Computed values

With r²SCAN, we obtain for an O vacancy holding one H (charge 0; as H on metal; the missing O was bonded to 2 In and 2 Zn; nearest metals In at 1.9 Å, Zn at 2.2 Å, In at 2.3 Å, Zn at 2.3 Å and In at 3.3 Å) in amorphous In-Ga-Zn-O (In:Ga:Zn = 4:2:3) (remark: not checked against measurements; a learned potential made the glass; this form is never the stable one in HSE06) a standard deviation of the whole ESR pattern from In, Ga and H hyperfine splittings of 376.8 mT, a standard deviation of the whole ESR pattern from In, Ga and H hyperfine splittings (without the nucleus that adds most) of 106.4 mT and a participation ratio of the spin (as a share of a cell of about 170 atoms) of 0.047.

Calculations on an O vacancy holding one H (charge 0; as H on metal; the missing O was bonded to 3 In; nearest metals In at 2.1 Å, In at 2.2 Å, In at 2.8 Å, In at 2.9 Å and In at 3.5 Å) in amorphous In-Zn-O with In:Zn = 2:1 with HSE06 on r2SCAN geometries (remark: not checked against measurements; a learned potential made the glass; the structure isn't a minimum in HSE06; this form is never the stable one in HSE06) yield a standard deviation of the whole ESR pattern from In, Ga and H hyperfine splittings of 267.5 mT, a standard deviation of the whole ESR pattern from In, Ga and H hyperfine splittings (without the nucleus that adds most) of 179.2 mT and a participation ratio of the spin (as a share of a cell of about 170 atoms) of 0.048.

Calculations on an O vacancy (charge +1; the missing O was bonded to 1 In and 2 Ga; nearest metals Ga at 1.6 Å, In at 2.1 Å, Ga at 2.8 Å, In at 3.4 Å and Ga at 3.5 Å) in amorphous In-Ga-O with In:Ga = 1:1 with HSE06 on r2SCAN geometries (remark: not checked against measurements; a learned potential made the glass) yield a standard deviation of the whole ESR pattern from In, Ga and H hyperfine splittings of 112.5 mT, a standard deviation of the whole ESR pattern from In, Ga and H hyperfine splittings (without the nucleus that adds most) of 59.4 mT and a participation ratio of the spin (as a share of a cell of about 180 atoms) of 0.040.

Calculations on an O vacancy holding one H (charge 0; as H on metal; the missing O was bonded to 1 In, 1 Ga and 1 Zn; nearest metals In at 2.1 Å, Zn at 2.1 Å, Ga at 3.0 Å, Ga at 3.5 Å and Zn at 3.7 Å) in InGaZnO4 (amorphous, low density, 4.75 g/cm³) with LAK on r2SCAN geometries (remark: not checked against measurements; a learned potential made the glass; this form is never the stable one in HSE06) yield a standard deviation of the whole ESR pattern from In, Ga and H hyperfine splittings of 736.0 mT, a standard deviation of the whole ESR pattern from In, Ga and H hyperfine splittings (without the nucleus that adds most) of 6.5 mT and a participation ratio of the spin (as a share of a cell of about 170 atoms) of 0.018.

Calculations on an O vacancy holding one H (charge 0; as H on metal; the missing O was bonded to 3 In and 1 Zn; nearest metals Zn at 1.9 Å, In at 2.0 Å, In at 2.3 Å, In at 2.6 Å and Zn at 3.7 Å) in amorphous In-Ga-Zn-O (In:Ga:Zn = 1:1:2) with LAK on r2SCAN geometries (remark: not checked against measurements; a learned potential made the glass; it may ionize in a larger cell; this form is never the stable one in HSE06) yield a standard deviation of the whole ESR pattern from In, Ga and H hyperfine splittings of 543.2 mT, a standard deviation of the whole ESR pattern from In, Ga and H hyperfine splittings (without the nucleus that adds most) of 115.1 mT and a participation ratio of the spin (as a share of a cell of about 160 atoms) of 0.048.

Calculations on an O vacancy (charge +1; the missing O was bonded to 3 Ga; nearest metals Ga at 1.5 Å, Ga at 1.7 Å, Ga at 3.0 Å, Ga at 3.2 Å and Ga at 3.6 Å) in amorphous Ga-Zn-O with Ga:Zn = 5:1 with LAK on r2SCAN geometries (remark: not checked against measurements; a learned potential made the glass; this form is never the stable one in HSE06) yield a standard deviation of the whole ESR pattern from In, Ga and H hyperfine splittings of 51.8 mT, a standard deviation of the whole ESR pattern from In, Ga and H hyperfine splittings (without the nucleus that adds most) of 30.2 mT and a participation ratio of the spin (as a share of a cell of about 170 atoms) of 0.048.

Calculations on an O vacancy with one H 2.0 Å away (charge 0; as H on metal; the missing O was bonded to 2 In and 2 Zn; the metals nearest to the vacant site are Zn at 1.9 Å, In at 2.0 Å, In at 2.2 Å, Zn at 3.0 Å and Zn at 3.3 Å) in amorphous In-Zn-O with In:Zn = 1:2 with LAK on r2SCAN geometries (remark: not checked against measurements; a learned potential made the glass; it may ionize in a larger cell; this form is never the stable one in HSE06) yield a standard deviation of the whole ESR pattern from In, Ga and H hyperfine splittings of 159.1 mT, a standard deviation of the whole ESR pattern from In, Ga and H hyperfine splittings (without the nucleus that adds most) of 53.9 mT and a participation ratio of the spin (as a share of a cell of about 160 atoms) of 0.090.